Calculated properties

Task: estimate the r2SCAN meta-GGA result for Y2FeRh2Ir2B4 in No. 69.
Answer: mean Y Bader volume 13.9 Å^3, mean Fe Bader volume 11.8 Å^3, mean Rh Bader volume 16.4 Å^3, mean Ir Bader volume 17.8 Å^3 and mean B Bader volume 8.8 Å^3

Task: estimate the HSE06 hybrid DFT result for PaPuO4 in No. 166.
Answer: computed minimum vertical gap between the valence and conduction bands 2.04 eV

Q: What does r2SCAN meta-GGA give for LaMnNi4 in No. 65?
A: The occupation n_5d per La atom is 2.6, the centre of gravity of the occupied La 5d states with respect to the Fermi energy is -2.72 eV, the occupation n_4f per La atom is 0.2, the centre of gravity of the occupied La 4f states with respect to the Fermi energy is -1.80 eV, the occupation n_3d per Mn atom is 5.6 and the centre of gravity of the occupied Mn 3d states with respect to the Fermi energy is -2.87 eV.

Q: What does r2SCAN+rVV10 give for Tl3OBr in P63/mmc?
A: The computed smallest direct gap including spin–orbit coupling (SOC) is 1.30 eV.

Q: What does r2SCAN+rVV10 give for C20H15I2NO in No. 2?
A: The occupation n_2p per C atom is 2.8, the normalized first moment of the occupied C 2p projected density of states about the VBM is -4.44 eV, the occupation n_1s per H atom is 0.7, the normalized first moment of the occupied H 1s projected density of states about the VBM is -5.38 eV, the occupation n_2p per O atom is 4.6 and the normalized first moment of the occupied O 2p projected density of states about the VBM is -3.02 eV.

Q: What does r2SCAN+U give for ZnCrRhO4 in Imma?
A: The splitting between the top valence band and the next same-spin band is 0.20 eV.

Q: What does r2SCAN meta-GGA give for Hf2AlGe in No. 11?
A: The ρλ figure of merit along the worst transport axis is 29.7 ×10⁻¹⁶ Ω m².

Q: What does r2SCAN+rVV10 give for C10H15ClN4OSZn in No. 2?
A: The computed minimum vertical gap between the valence and conduction bands is 2.13 eV.

Q: What does r2SCAN meta-GGA give for ZrTiCu in No. 107?
A: The mean Zr Bader volume is 19.2 Å^3, the mean Ti Bader volume is 13.3 Å^3 and the mean Cu Bader volume is 19.1 Å^3.

Task: estimate the r2SCAN meta-GGA result for La2PtCuSn4 in No. 38.
Answer: D(EF) 0.30 per eV per atom

Q: What does r2SCAN meta-GGA give for Nb4GaSb2 in No. 140?
A: The optical dielectric constant (real part, 633 nm) is 5.9 and the imaginary part of the dielectric function at 633 nm is 24.

Task: estimate the r2SCAN meta-GGA result for Sc2RhZn in P4/mmm (remark: metallic, and in good metals electrons carry most of the heat).
Answer: κel at 300 K from the Wiedemann–Franz relation 46 W/(m·K), B/G 2.35, vl 5.24 km s⁻¹, transverse speed of sound 2.73 km s⁻¹, mean acoustic wave velocity 3.06 km s⁻¹, ΘD 350 K and minimum lattice thermal conductivity κ_min 0.88 W/(m·K)

Task: estimate the r2SCAN meta-GGA result for GaNbO4 in No. 12.
Answer: elastic stiffness C46 -5.4 GPa

Q: What does r2SCAN+U give for Mn4O7F in No. 4?
A: The Mn 3d PDOS at EF (states/eV/Mn atom) is 0.076, the O 2p PDOS at EF (states/eV/O atom) is 0.030 and the F 2p PDOS at EF (states/eV/F atom) is 0.021.

Q: What does r2SCAN meta-GGA give for Y4O4Te3 in Amm2?
A: The density of states effective mass for electrons is 1.3 m_0, the conduction-band effective DOS at 300 K is 3.8e+19 per cm³, the E_CB2 − E_CB1 is 1.10 eV, the hole effective mass is 0.44 m_0, the mh* (DOS) is 0.61 m_0 and the effective valence band density of states (300 K) is 1.2e+19 per cm³.

Q: What does r2SCAN meta-GGA give for Mg3IrO6 in R-3?
A: The shear modulus G is 69.5 GPa, the Young's modulus is 180 GPa, the Poisson ratio (ν) is 0.29, the ρ is 5.54 g/cm3, the modulus of hydrostatic compression is 144 GPa and the elastic anisotropy (universal index) is 0.30.

Q: What does r2SCAN meta-GGA give for YScRh in P-62m?
A: The ρλ figure of merit along the worst transport axis is 22.0 ×10⁻¹⁶ Ω m².

Task: estimate the r2SCAN meta-GGA result for Ca2YTaO6 in No. 87.
Answer: volume 13.4 Å³/atom

Q: What does r2SCAN meta-GGA give for Y3Ag4Ga2 in No. 12?
A: The dNN(Ag–Ga) is 2.60 Å and the dNN(Y–Ag) is 3.11 Å.

Task: estimate the r2SCAN+rVV10 result for Fr2GdAgCl6 in Fm-3m.
Answer: effective valence band density of states (300 K) 3.7e+20 per cm³, splitting between the top valence band and the next same-spin band 0.00 eV and energy offset to the valence-band maximum of the other spin channel 0.04 eV

Q: What does r2SCAN meta-GGA give for Ti2NbC in C2/m?
A: The mean Ti Bader volume is 10.3 Å^3, the mean Nb Bader volume is 23.8 Å^3 and the mean C Bader volume is 12.7 Å^3.

Task: estimate the r2SCAN meta-GGA result for the 121Sb Mössbauer spectrum of La3Pt4Sb4 in Immm.
Answer: average isomer shift relative to InSb 1.82 mm/s

Task: estimate the r2SCAN meta-GGA result for Ca4Au5Zn3 in No. 6.
Answer: volume 21.4 Å³/atom

Q: What does r2SCAN meta-GGA give for Na2RuTeO6 in No. 146?
A: The absolute difference between majority- and minority-spin VBM energies is 0.67 eV and the opposite-spin CBM relative to the overall CBM is 1.43 eV.